Simulation summary

With r²SCAN+SOC, we obtain for a neutral Au vacancy (14-fold site) in Mg2Au4CuSn (R-3m) (32-atom cell) a density of states N(E) averaged over approximately E_F ± 0.4 eV of 0.283 states/eV per atom.
Calculations on a 2D slab of CuBi with HSE yield a density of states N(E) averaged over approximately E_F ± 0.4 eV of 0.266 states/eV per atom.
With BEEF-vdW, we obtain for C40 titanium disilicide a density of states N(E) averaged over approximately E_F ± 0.4 eV of 0.436 states/eV per atom.
With BEEF-vdW, we obtain for La substituting for Sr in SrPtPd2As (C2/m, monoclinic) (on 1 of 6 sublattice sites) a density of states N(E) averaged over approximately E_F ± 0.4 eV of 0.465 states/eV per atom.
With GGA-PBEsol, we obtain for Nb5Te4 (I4/m) a density of states N(E) averaged over approximately E_F ± 0.4 eV of 0.620 states/eV per atom.
Calculations on Ti8V4PdAu3 (Cm) with GGA-PBEsol yield a density of states N(E) averaged over approximately E_F ± 0.4 eV of 0.969 states/eV per atom and a mixing energy relative to Ti2VAu and Ti2VPd in the Ama2 structure of -1.442 meV atom⁻¹.
Calculations on ScMo2Al4 (I4/mmm, tetragonal) with GGA-PBEsol yield a density of states N(E) averaged over approximately E_F ± 0.4 eV of 0.492 states/eV per atom.
Calculations on La3In4Ge (I4/mcm, tetragonal) with r²SCAN+SOC yield a density of states N(E) averaged over approximately E_F ± 0.4 eV of 0.614 states/eV per atom.
With HSE03, we obtain for Al substituting for Nb in niobium hemicarbide (Nb2C) (P-3m1, trigonal) (on 1 of 18 sublattice sites) a density of states N(E) averaged over approximately E_F ± 0.4 eV of 0.333 states/eV per atom.
With MS-PBEl, we obtain for a neutral O self-interstitial in IrGaO4 (I4_1md, tetragonal) (supercell of 24 atoms) a density of states N(E) averaged over approximately E_F ± 0.4 eV of 0.423 states/eV per atom.
Calculations on FePdMnNi (C2/m, monoclinic) with GGA-PBEsol (remark: doubtful) yield a density of states N(E) averaged over approximately E_F ± 0.4 eV of 1.203 states/eV per atom, a spin polarization ratio near the Fermi energy of -16.39 % and a max. atomic spin moment m_s of 2.654 μB.
Calculations on a neutral Ge-on-Pd antisite defect in YPdZnGe2 (I-4m2, tetragonal) (supercell of 25 atoms) with DFT-LDA yield a density of states N(E) averaged over approximately E_F ± 0.4 eV of 0.347 states/eV per atom.